crystal & system & theory & remark & result \\
\hline
AlMe2Cl adsorbed on hydroxylated bixbyite Y2O3(111), with 3.1 bridging OH per nm² & undissociated, 0.52 molecules/nm² & HSE06-D3//r²SCAN+rVV10 & not checked against measurements; counts from the monomer, though the vapour can be largely dimers & adsorption energy (negative if bound) -3.55 eV \\
SiH2Cl2 adsorbate on non-crystalline InGaZnO4 with an areal density of 6.9 OH groups per nm² & undissociated, 0.86 molecules/nm² & rev-vdW-DF2//r²SCAN+rVV10 & not checked against measurements; one small patch, and a learned potential made the glass; the surface is metastable, as it has a lower form; at best metastable, as a reacted form is lower in r2SCAN+rVV10 & adsorption energy (negative if bound) -0.90 eV \\
F2 adsorbed on chlorinated m-HfO2(-111) (2.3 nm⁻² terminal Cl, 6.9 nm⁻² bridging Cl) & undissociated, 0.76 molecules/nm² & r²SCAN+rVV10 & not checked against measurements; at best metastable, as a reacted form is lower in r2SCAN+rVV10 & adsorption energy (negative if bound) -0.27 eV \\
SiH3Cl adsorbed on TiN(111), with a full layer of NH in the places of the next N & coverage 1.08 per nm², intact & vdW-DF2 & not checked against measurements; an idealized termination & adsorption energy (negative if bound) -0.28 eV \\
CN-adsorbed hydroxylated α-Al2O3 (0001) surface, 15.3 bridging OH groups/nm² & undissociated, 0.73 molecules/nm² & r²SCAN+rVV10 & not checked against measurements & adsorption energy (negative if bound) -1.17 eV \\
SiH4/GaP(110) adsorption system with a bare substrate & undissociated, 0.80 molecules/nm² & rev-vdW-DF2//r²SCAN+rVV10 & the same calculation in r2SCAN+rVV10 missed its lab check & adsorption energy (negative if bound) -0.33 eV \\
SiH3 adsorbed on bare NiSi(010), in the setting Pnma, whose b is the shortest axis & coverage 0.89 per nm², intact & RPBE & not checked against measurements; the thin slab distorts; the surface is metastable, as it has a lower form; at best metastable, as a reacted form is lower in r2SCAN+rVV10 & adsorption energy (negative if bound) -1.94 eV \\
EtCOOH adsorbed on amorphous Si3N4 with 4.3 NH2 and 4.3 NH per nm² & undissociated, 0.86 molecules/nm² & HSE06-D3//r²SCAN+rVV10 & not checked against measurements; one small patch, and a learned potential made the glass; the surface is metastable, as it has a lower form & adsorption energy (negative if bound) -1.11 eV \\
CH3NH2/C49-TiSi2(021) (Si-terminated, a < c < b) & - & r²SCAN+rVV10//rev-vdW-DF2 & the same calculation in rev-vdW-DF2 missed its lab check & adsorption energy E_ads (negative = bound) -1.12 eV; formation energy referenced to gas-phase CH4, NH3 and H2 0.03 eV \\
octafluorocyclobutane adsorbed on amorphous SiO2 with 4.1 Si-CH3 per nm² & coverage 0.69 per nm², intact & RPBE-D3//r²SCAN+rVV10 & not checked against measurements; one small patch, and a learned potential made the glass & adsorption energy (negative if bound) -0.22 eV \\
NO adsorbed on Ru(10-11) & - & RPBE//rev-vdW-DF2 & the same calculation in rev-vdW-DF2 missed its lab check & adsorption energy E_ads (negative = bound) -2.15 eV; formation energy referenced to gas-phase NH3, H2O and H2 1.94 eV \\
HexSH adsorbed on bare Cu2O(111) & undissociated, 0.81 molecules/nm² & ωB97M-V//r²SCAN+rVV10 & not checked against measurements & adsorption energy (negative if bound) -2.23 eV \\
N,N'-diisopropylacetamidine adsorbed on bare Cu(111) & undissociated, 0.67 molecules/nm² & r²SCAN+rVV10 & this method missed its lab check & adsorption energy (negative if bound) -1.14 eV \\
Ti(OMe)4 adsorbed on Si(100)-(2×1), with one OH and one H on each dimer, and every OH on the same side of the row & coverage 0.85 per nm², intact & rev-vdW-DF2//r²SCAN+rVV10 & not checked against measurements; counts from the monomer, though the vapour can be largely dimers; at best metastable, as a reacted form is lower in r2SCAN+rVV10 & adsorption energy (negative if bound) -0.91 eV \\
hexafluoroacetylacetone (enol) adsorbed on bare InP(110) & undissociated, 0.68 molecules/nm² & ωB97M-V//r²SCAN+rVV10 & the same calculation in r2SCAN+rVV10 missed its lab check & adsorption energy (negative if bound) -1.39 eV \\
Si-terminated hexagonal MoSi2(10-11) with adsorbed SiF2 & - & RPBE//rev-vdW-DF2 & the same calculation in rev-vdW-DF2 missed its lab check & adsorption energy E_ads (negative = bound) -1.65 eV; formation energy referenced to gas-phase HF, SiH4 and H2 -2.54 eV \\
benzaldehyde adsorbed on bare Mo(110) & undissociated, 0.89 molecules/nm² & r²SCAN+rVV10 & this method missed its lab check & adsorption energy (negative if bound) -4.69 eV \\
MoO2Cl2 on unpassivated, bare Ni(111) & undissociated, 1.20 molecules/nm² & vdW-DF2 & the same calculation in r2SCAN+rVV10 missed its lab check; at best metastable, as a reacted form is lower in r2SCAN+rVV10 & adsorption energy (negative if bound) -1.00 eV \\
chlorine atom adsorbed on the clean (110) facet of GaAs & surface coverage 0.74 /nm² & ωB97M-V//r²SCAN+rVV10 & the same calculation in r2SCAN+rVV10 missed its lab check & adsorption energy (negative if bound) -2.52 eV; E_ads (vs. ½ Cl2) -1.27 eV \\
cyclo[CH2CH2CH2CH2CH2CH2] adsorbed on Mo/N-terminated β-Mo2N(001) & - & optB88-vdW//rev-vdW-DF2 & the same calculation in rev-vdW-DF2 missed its lab check & adsorption energy E_ads (negative = bound) -0.79 eV; formation energy referenced to gas-phase CH4 and H2 3.04 eV \\
MeOH adsorbed on θ-TaN(0001), with a full layer of NH in the places of the next N & undissociated, 1.12 molecules/nm² & rev-vdW-DF2 & not checked against measurements; an idealized termination & adsorption energy (negative if bound) -0.34 eV \\
SiH2(NHtBu)2 adsorbed on bare monoclinic ZrO2(-111) & coverage 0.75 per nm², intact & r²SCAN+rVV10 & not checked against measurements & adsorption energy (negative if bound) -2.35 eV \\
CO on an isolated monolayer of MoS2 & undissociated, 0.72 molecules/nm² & HSE06-D3//r²SCAN+rVV10 & not checked against measurements & adsorption energy (negative if bound) -0.16 eV \\
acetic acid adsorbed on bare bixbyite In2O3(111) & undissociated, 0.56 molecules/nm² & r²SCAN+rVV10 & at best metastable, as a reacted form is lower in r2SCAN+rVV10 & adsorption energy (negative if bound) -1.12 eV \\
atomic F adsorbed on Al/Co-terminated CoAl(110) & - & r²SCAN+rVV10//rev-vdW-DF2 & the same calculation in rev-vdW-DF2 missed its lab check; the slab's lower magnetic state isn't used & adsorption energy E_ads (negative = bound) -4.68 eV; formation energy referenced to gas-phase HF and H2 -1.01 eV \\
SiH3I adsorbed on Co/Si-terminated CoSi(100) & - & optB88-vdW//rev-vdW-DF2 & the same calculation in rev-vdW-DF2 missed its lab check; some starts fell apart, so it may be short-lived & adsorption energy E_ads (negative = bound) -1.96 eV; formation energy referenced to gas-phase SiH4, HI and H2 -2.63 eV \\
H2O adsorbed on O-precovered Ir(111) with 9.7 O atoms per nm² & slab area 1.03 × 10⁻¹⁴ cm² per cell & rev-vdW-DF2 & this method missed its lab check on clean surfaces; the layer rearranges into a higher form than its reference, and a lower one may exist; the search may have missed a lower arrangement of the layer & adsorption energy E_ads (negative = bound) -0.32 eV; adsorption energy difference from the bare surface (positive if weaker) 0.21 eV \\
atomic F adsorbed on Al-terminated θ-CuAl2(001) precovered with 10.9 F per nm² & slab area 1.46 × 10⁻¹⁴ cm² per cell & r²SCAN+rVV10//rev-vdW-DF2 & the same calculation in rev-vdW-DF2 missed its lab check on clean surfaces; the surface itself rearranges; the layer has a lower arrangement that the search missed; the search may have missed a lower arrangement of the layer; may include a further rebuilding of the surface & adsorption energy E_ads (negative = bound) -7.03 eV; adsorption energy difference from the bare surface (positive if weaker) -1.58 eV \\
pyridine adsorbed on bare rutile TiO2(110) & undissociated, 0.87 molecules/nm² & rev-vdW-DF2//r²SCAN+rVV10 & depends on the slab's thickness & adsorption energy (negative if bound) -1.35 eV \\
HCHO/CoSi2(111) (Si-terminated, Si precoverage 16.1 nm⁻²) & slab area 1.12 × 10⁻¹⁴ cm² per cell & RPBE//rev-vdW-DF2 & the same calculation in rev-vdW-DF2 missed its lab check on clean surfaces & adsorption energy E_ads (negative = bound) -0.88 eV; adsorption energy difference from the bare surface (positive if weaker) -0.36 eV \\
atomic Cl on the mixed Al/Ni-terminated NiAl(110) surface & - & r²SCAN+rVV10//rev-vdW-DF2 & the same calculation in rev-vdW-DF2 missed its lab check & adsorption energy E_ads (negative = bound) -3.45 eV; formation energy referenced to gas-phase HCl and H2 -1.18 eV \\
H2S on amorphous Si2N2O with NH2, OH and NH surface densities of 1.7, 3.4 and 3.4 nm⁻² & undissociated, 0.85 molecules/nm² & ωB97M-V//r²SCAN+rVV10 & not checked against measurements; one small patch, and a learned potential made the glass; the surface is metastable, as it has a lower form & adsorption energy (negative if bound) -0.38 eV \\